Calculated properties

Within DFT (r2SCAN), the (100) surface plane of CsCaMnCl₆ (C2) (3.5 Å thick layer) is found to have a largest local magnetic moment (spin contribution) of 3.614 μ_B.
The (110) surface plane of CaMgLa₂ (P4mm) (5.2 Å thick layer) was studied in DFT (PBEsol), where its workfunction equals 2.87 eV.
Within hybrid DFT (HSE06), Ba₂GeTe₄ (P2₁/m) is found to have a formation energy from the elements of -1.21 eV per atom.
Within hybrid DFT (HSE06), Ta₅VCr₂ (I4/mmm) is found to have a N(E) within ~0.4 eV of E_F of 0.917 states/eV per atom, an arithmetic mean of the Voigt and Reuss shear moduli of 29.51 GPa, a Young's modulus (Voigt–Reuss–Hill average) of 84.60 GPa, a largest normal-mode wavenumber at the simulation cell's Brillouin-zone center of 279.9 cm^-1, an alloy formation enthalpy from the P4/mmm parent compounds V₃Cr and Ta₃Cr of 30.32 meV/atom and an isotropic Poisson ratio (VRH) of 0.433.
An Al dopant on a Sc site (AlSc) in wolframite-type ScNbO₄ (1 in every 4 substituted) was studied in PET-OMat-S (machine-learned potential), where its substitution energy E_sub equals 2.03 eV.
Within r²SCAN+rVV10, a vanadium dopant on a Ti site in TiSe₂O₆ (R3) (1 in every 4 substituted) (remark: doubtful: it includes the strain energy of another functional's geometry) is found to have a substitution energy E_sub of 2.70 eV.
Within DFT (r2SCAN), La₂PtAl₃ (R3̄m) is found to have a N(E) within ~0.4 eV of E_F of 0.535 states/eV per atom.
An As dopant on a Sn site (AsSn) (8-fold site) in La₂Rh₄AgSn₃ (C222) (1 in every 9 substituted) was studied in rev-vdW-DF2 (remark: doubtful: it includes the strain energy of another functional's geometry), where its substitution energy E_sub equals -0.50 eV.